First-principles data

NiAs-type magnesium selenide [P6_3/mmc], (11-20)-oriented surface, t_film = 11.5 Å by BEEF-vdW -> surface energy 0.60 J/m²